DFT results

Within PBEsol+SOC, RhRu₃ [Pm-3m, No. 221] (+2% biaxial strain parallel to (110)) is found to have a density of states within about 0.2 eV of the Fermi level of 1.001 states/eV per atom and a mean Fermi velocity of 5.893 10⁵ m/s.
ordered Sc₀.₆Al₀.₂Ga₀.₂N [Imm2, No. 44] (+2.25% biaxial strain parallel to (010)) was studied in PBE (remark: doubtful), where its static dielectric constant equals 70.4.
Within HSE06, SiGe [R-3m] (+1% biaxial strain in the (0001) plane) is found to have a calculated band gap of 0.95 eV. Measurements on Si0.5Ge0.5 (alloy, amorphous) find an optical gap of 1.43 eV (film, hydrogenated a-Si,Ge:H, about 50 at.% Ge, magnetron sputtered, Tauc plot).
TiFeLaSrO₆ [F-43m, No. 216] was studied in PBEsol, where its lattice constant a equals 7.639 Å, its density equals 6.352 g/cm³, its mean distance to the nearest neighbour equals 2.053 Å, its shortest distance from Sr to its first shell of neighbours equals 2.701 Å and its longest distance from Sr to its first shell of neighbours equals 2.701 Å.
Within PBEsol, L10 ZnPd (-1% uniaxial deformation along [100]) (remark: without LO-TO splitting) is found to have a highest zone-center phonon frequency of 216 cm-1.
Within PBEsol, Ga₃In₄As₇ [R3m, No. 160] (-2% biaxial strain parallel to (0001)) is found to have an energy relative to the unstrained cell of 8.155 meV/atom and a mean in-plane stress, positive in tension of -2.636 GPa.
Within PBE, Cd₂Au₃ [C2/m, No. 12] (+0.5% uniaxial deformation along [010]) is found to have a density of states within about 0.2 eV of the Fermi level of 0.259 states/eV per atom.
Within GW (G0W0 from PBE), ordered PbZr₀.₅Ti₀.₅O₃ [Amm2, No. 38] is found to have a calculated band gap of 2.64 eV.
Within PET-MAD-S 1.6+D3(BJ) (machine-learned potential), rhombohedral aluminum carbide (ε_biax = +4.5% in the (0001) plane, all other strains zero) is found to have an energy relative to the unstrained cell of 54.60 meV/atom and a mean in-plane stress, positive in tension of 15.54 GPa.
CdEu₃O₄ [Pm-3m, No. 221] was studied in PBEsol, where its density of states within about 0.2 eV of the Fermi level equals 0.922 states/eV per atom, its spin polarisation near the Fermi level equals 92.64 % and its largest spin moment on one atom equals 6.653 μB.
Within PBE, HfMgAs₂ [I-42d, No. 122] is found to have a bulk modulus of 53 GPa.
HgSnSeTe [Pmm2, No. 25] (-2% uniaxial deformation along [001]) was studied in r²SCAN, where its density of states within about 0.2 eV of the Fermi level equals 0.186 states/eV per atom, its mean Fermi velocity equals 7.225 10⁵ m/s, its energy relative to the unstrained cell equals 0.639 meV/atom and its uniaxial stress, positive in tension equals -0.407 GPa.